Calculated properties

gamma-boron, holes
functional: r²SCAN + SOC
maximum power factor divided by relaxation time at 300 K: 14 ×10¹⁰ W/(m K² s)
maximum power factor divided by relaxation time at 600 K: 43 ×10¹⁰ W/(m K² s)
maximum power factor divided by relaxation time at 900 K: 80 ×10¹⁰ W/(m K² s)

O2RbTl in R-3m, electrons
functional: r²SCAN + SOC
maximum power factor divided by relaxation time at 300 K: 2.3 ×10¹⁰ W/(m K² s)
maximum power factor divided by relaxation time at 600 K: 6.2 ×10¹⁰ W/(m K² s)
maximum power factor divided by relaxation time at 900 K: 11 ×10¹⁰ W/(m K² s)

lead zirconium oxide (PbZrO3) in R-3, electrons
functional: r²SCAN + SOC
maximum power factor divided by relaxation time at 300 K: 26 ×10¹⁰ W/(m K² s)
maximum power factor divided by relaxation time at 600 K: 44 ×10¹⁰ W/(m K² s)
maximum power factor divided by relaxation time at 900 K: 49 ×10¹⁰ W/(m K² s)

BaSrAs2 in P-62m, electrons
functional: HSE06 + SOC
maximum power factor divided by relaxation time at 300 K with a Seebeck coefficient magnitude of at least 100 μV/K: 16 ×10¹⁰ W/(m K² s)

Bi2DyIO4 in P4/mmm, electrons
functional: HSE06
maximum power factor divided by relaxation time at 300 K: 2.2 ×10¹⁰ W/(m K² s)
maximum power factor divided by relaxation time at 600 K: 6.1 ×10¹⁰ W/(m K² s)
maximum power factor divided by relaxation time at 900 K: 11 ×10¹⁰ W/(m K² s)

yttrium(III) chloride (YCl3) in C2/m, electrons
functional: r²SCAN + SOC
maximum power factor divided by relaxation time at 300 K: 16 ×10¹⁰ W/(m K² s)
maximum power factor divided by relaxation time at 600 K: 30 ×10¹⁰ W/(m K² s)
maximum power factor divided by relaxation time at 900 K: 38 ×10¹⁰ W/(m K² s)

AsSe2 in C2, electrons
functional: HSE06 + SOC
maximum power factor divided by relaxation time at 300 K: 11 ×10¹⁰ W/(m K² s)
maximum power factor divided by relaxation time at 600 K: 29 ×10¹⁰ W/(m K² s)
maximum power factor divided by relaxation time at 900 K: 42 ×10¹⁰ W/(m K² s)

Cu3S2Se2V in Cmm2, holes
functional: r²SCAN + SOC
remark: The undoped crystal's own electrons and holes change the coefficient by 10 μV/K or more up to 10¹⁸ per cm³ at 900 K, and the second set's often at heavier doping and lower temperature too. Those values hang on the gap, and on giving electrons and holes the same relaxation time. r2SCAN usually makes a gap too narrow. HSE06 gives these bands a gap of 1.77 eV
maximum power factor divided by relaxation time at 300 K: 15 ×10¹⁰ W/(m K² s)
maximum power factor divided by relaxation time at 600 K: 40 ×10¹⁰ W/(m K² s)
maximum power factor divided by relaxation time at 900 K: 57 ×10¹⁰ W/(m K² s)

ordered AgAlTe1.5Se0.5 in C2, electrons
functional: r²SCAN + SOC
maximum power factor divided by relaxation time at 600 K with a Seebeck coefficient magnitude of at least 100 μV/K: 4.2 ×10¹⁰ W/(m K² s)
maximum power factor divided by relaxation time at 900 K with a Seebeck coefficient magnitude of at least 100 μV/K: 10 ×10¹⁰ W/(m K² s)

Bi3InS6 in Cmc2_1, holes
functional: r²SCAN + SOC
remark: The undoped crystal's own electrons and holes change the coefficient by 10 μV/K or more up to 10¹⁸ per cm³ at 900 K, and the second set's often at heavier doping and lower temperature too. Those values hang on the gap, and on giving electrons and holes the same relaxation time. r2SCAN usually makes a gap too narrow. HSE06 gives these bands a gap of 1.46 eV
maximum power factor divided by relaxation time at 300 K: 25 ×10¹⁰ W/(m K² s)
maximum power factor divided by relaxation time at 600 K: 33 ×10¹⁰ W/(m K² s)
maximum power factor divided by relaxation time at 900 K: 38 ×10¹⁰ W/(m K² s)

samarium mononitride (SmN) in Fm-3m, holes
functional: r²SCAN + SOC
remark: The undoped crystal's own electrons and holes change the coefficient by 10 μV/K or more up to 10¹⁹ per cm³ at 300 K, up to 10²⁰ at 600 K and up to 10²⁰ at 900 K, and the second set's often at heavier doping and lower temperature too. Those values, of which some even have their sign reversed, hang on the gap, and on giving electrons and holes the same relaxation time. r2SCAN usually makes a gap too narrow. In the DFT code and without spin-orbit coupling, HSE06 gives these bands a gap of 0.65 eV
maximum power factor divided by relaxation time at 300 K with a Seebeck coefficient magnitude of at least 100 μV/K: 22 ×10¹⁰ W/(m K² s)

AgGaGeSe4 in I-4, electrons
functional: r²SCAN + SOC
maximum power factor divided by relaxation time at 300 K with a Seebeck coefficient magnitude of at least 100 μV/K: 2.0 ×10¹⁰ W/(m K² s)
maximum power factor divided by relaxation time at 600 K with a Seebeck coefficient magnitude of at least 100 μV/K: 21 ×10¹⁰ W/(m K² s)